Calculated properties

compound & case & method & remark & G$_{rel}$ of the product complex (25 °C, reference: infinitely separated reactants) [kJ/mol] \\
\hline
the aqueous cleavage of the Si-N bond of Si(NH2)2(OH)-N(SiH3)2 (a cluster model of silicon nitride) by two HF & 3 further explicit waters, etchant at 1 mol/L, its parts already together, associative path & ωB97M-V/SMD//B3LYP-D4 & this method missed its lab check & -135.7 \\
splitting of the silicon model compound SiHF$_{2}$-SiH$_{3}$ at the Si-Si bond by the NH$_{2}$O⁻ anion in water & explicit solvation by 3 further H2O, 1 mol dm⁻³ etchant, by an associative mechanism & LC-ωPBE-D3(BJ)/SMD//B3LYP-D4 & this method missed its lab check & -157.0 \\
aqueous cleavage of the Si-P bond of Si(OH)3-PH2 (a cluster model of phosphorus-doped silicon) by F⁻ & explicit solvation by 3 further H2O, 1 mol dm⁻³ etchant, by an associative mechanism & ωB97M-V/C-PCM//B3LYP-D4 & this method missed its lab check & -58.1 \\
the aqueous cleavage of the In-N bond of InCl2(H2O)-NH2 (a cluster model of InN) by HF & 3 further explicit waters, etchant at 1 mol/L, a path on which the metal first binds the new group & ωB97M-V/C-PCM//B3LYP-D4 & this method missed its lab check; includes the metal's uptake of water; the metal may hold too few waters & -32.6 \\
Ti–O bond cleavage in TiF$_{3}$-OTi(OH)$_{3}$ (a cluster model of TiO$_{2}$) by H$_{3}$PO$_{4}$ in aqueous solution & explicit solvation by 3 further H2O, 1 mol dm⁻³ etchant, mechanism in which the metal first coordinates the new ligand & ωB97M-V/SMD//B3LYP-D4 & this method missed its lab check; includes the metal's uptake of water; the metal may hold too few waters; forms with a further bridge, which can be much lower, were left out & -30.3 \\
oxalic acid cleavage of the Al-O bond in Al(OH)$_{2}$(H$_{2}$O)-OAl(OH)$_{2}$(H$_{2}$O), a cluster model of Al$_{2}$O$_{3}$, in aqueous solution & explicit solvation by 3 further H2O, 1 mol dm⁻³ etchant, mechanism in which the metal first coordinates the new ligand & LC-ωPBE-D3(BJ)/SMD//B3LYP-D4 & this method missed its lab check; includes the metal's uptake of water; the metal may hold too few waters; forms with a further bridge, which can be much lower, were left out & -92.7 \\
aqueous cleavage of the Si-N bond of SiCl(OH)2-NHSiH3 (a cluster model of nitride with leftover Cl) by F⁻ & explicit solvation by 3 further H2O, 1 mol dm⁻³ etchant, by an associative mechanism & DLPNO-CCSD(T)/CBS//B3LYP-D4 plus ωB97M-V/SMD solvation & this method missed its lab check & -34.7 \\
aqueous-phase scission of the silicon–germanium bond in SiH(OH)$_{2}$-GeH$_{3}$ (a molecular model for SiGe) by the NH$_{2}$O⁻ ion & explicit solvation by 3 further H2O, 1 mol dm⁻³ etchant, by an associative mechanism & ωB97M-V/C-PCM//B3LYP-D4 & this method missed its lab check & -108.1 \\
aqueous-phase scission of the silicon–germanium bond in SiH$_{2}$(OH)-GeH$_{3}$ (a molecular model for SiGe) by the NH$_{2}$O⁻ ion & explicit solvation by 3 further H2O, 1 mol dm⁻³ etchant, by an associative mechanism & ωB97M-V/C-PCM//B3LYP-D4 & this method missed its lab check & -97.8 \\
Si–O bond cleavage in SiF$_{3}$-OSiF$_{3}$ (a cluster model of SiO$_{2}$) by HF in aqueous solution & explicit solvation by 3 further H2O, 1 mol dm⁻³ etchant, by an associative mechanism & LC-ωPBE-D3(BJ)/SMD//B3LYP-D4 & this method missed its lab check & -7.1 \\
the aqueous cleavage of the Si-H bond of Si(OH)3-H by acid hydrolysis with H3O⁺ & 3 further explicit waters, etchant at 1 mol/L, associative path & LC-ωPBE-D3(BJ)/SMD//B3LYP-D4 & this method missed its lab check; a structure keeps a stray imaginary mode; probably too high, as the hydronium must stay beside the bond & -35.0 \\
Si–O bond cleavage in Si(OH)$_{2}$F-OSiH$_{3}$ (a cluster model of SiO$_{2}$) by HF in aqueous solution & explicit solvation by 2 further H2O, 1 mol dm⁻³ etchant, by an associative mechanism & ωB97M-V/SMD//B3LYP-D4 & this method missed its lab check & 13.1 \\
H$_{2}$O$_{2}$-mediated Sc–O bond scission in the Sc$_{2}$O$_{3}$ model cluster ScF$_{2}$(H$_{2}$O)-OSc(OH)$_{2}$(H$_{2}$O) in water without cleavage of the etchant's O–O bond & explicit solvation by 3 further H2O, 1 mol dm⁻³ etchant, mechanism in which the metal first coordinates the new ligand & PBE0-D3(BJ)/SMD//B3LYP-D4 & this method missed its lab check; includes the metal's uptake of water; the metal may hold too few waters; forms with a further bridge, which can be much lower, were left out & -51.7 \\
acid hydrolysis of the Si–O bond in the SiO$_{2}$ cluster model Si(OH)$_{2}$F-OSi(OH)$_{3}$ by aqueous H$_{3}$O⁺ & explicit solvation by 4 further H2O, 1 mol dm⁻³ etchant, by an associative mechanism & ωB97M-V/C-PCM//B3LYP-D4 & this method missed its lab check; probably too high, as the hydronium must stay beside the bond & 47.0 \\
aqueous-phase scission of the hafnium–oxygen bond in HfF$_{3}$-OHf(OH)$_{3}$ (a molecular model for HfO$_{2}$) by the HF$_{2}$⁻ ion & explicit solvation by 3 further H2O, 1 mol dm⁻³ etchant, mechanism in which the metal first coordinates the new ligand & LC-ωPBE-D3(BJ)/SMD//B3LYP-D4 & this method missed its lab check; includes the metal's uptake of water; the metal may hold too few waters; forms with a further bridge, which can be much lower, were left out & -184.4 \\
the aqueous cleavage of the Nb-O bond of NbO(OH)2-ONbO(OH)2 (a cluster model of Nb2O5) by OH⁻ & 3 further explicit waters, etchant at 1 mol/L, hydrolysis & r2SCAN-D4/SMD//B3LYP-D4 & this method missed its lab check; includes the metal's uptake of water; the metal may hold too few waters; forms with a further bridge, which can be much lower, were left out & -59.0 \\
reaction Si(OH)$_{3}$-SiH$_{2}$F + HF (Si-Si cleavage, aqueous, Si cluster model) & explicit solvation by 3 further H2O, 1 mol dm⁻³ etchant, by an associative mechanism & LC-ωPBE-D3(BJ)/SMD//B3LYP-D4 & this method missed its lab check & -110.6 \\
the aqueous cleavage of the Al-As bond of Al(OH)2(H2O)-AsH2 (a cluster model of AlAs) by HF & 3 further explicit waters, etchant at 1 mol/L, a path on which the metal first binds the new group & r2SCAN-D4/SMD//B3LYP-D4 & this method missed its lab check; includes the metal's uptake of water; the metal may hold too few waters & -118.6 \\
Ge–O bond breaking by H$_{3}$PO$_{4}$(aq) in the oxide of SiGe modeled as a Ge(OH)$_{3}$-OSiH$_{3}$ cluster & +1 explicit H2O, [etchant] = 1 M, associative route & r2SCAN-D4/SMD//B3LYP-D4 & this method missed its lab check & 10.9 \\
Si-N bond scission by aqueous HF in Si(NH$_{2}$)$_{2}$(OH)-NHSiH$_{3}$ (a model cluster for Si3N4) & +1 explicit H2O, [etchant] = 1 M, associative route & LC-ωPBE-D3(BJ)/SMD//B3LYP-D4 & this method missed its lab check & -73.9 \\
cleavage of the Si-N bond in Si(NHSiH$_{3}$)(OH)$_{2}$-NHSiH$_{3}$ (Si3N4 cluster model) by aqueous F⁻ in the presence of NH$_{4}$⁺ & with 3 extra water molecules treated explicitly, 1 mol L⁻¹ preassembled etchant, via an associative pathway & PBE0-D3(BJ)/SMD//B3LYP-D4 & this method missed its lab check & -10.9 \\
aqueous cleavage of the Si-Si bond of SiF-Si at a corner of a ten-atom cage cut from silicon and capped with H, as on a (111) face (a cluster model of silicon) by F⁻ with NH4⁺ & with 3 extra water molecules treated explicitly, 1 mol L⁻¹ preassembled etchant, via an associative pathway & r2SCAN-D4/SMD//B3LYP-D4 & this method missed its lab check & -56.6 \\
the aqueous cleavage of the Si-O bond of SiF3-OSiH3 (a cluster model of SiO2) by H3PO4 & 3 further explicit waters, etchant at 1 mol/L, associative path & LC-ωPBE-D3(BJ)/SMD//B3LYP-D4 & this method missed its lab check & 23.3 \\
the aqueous oxidation of the Si-As bond of SiH2(OH)-AsH2 (a cluster model of arsenic-doped silicon) by H2O2 with F⁻ & 3 further explicit waters, etchant at 1 mol/L, its parts already together, multistep oxidation & ωB97M-V/C-PCM//B3LYP-D4 & this method missed its lab check & -368.0 \\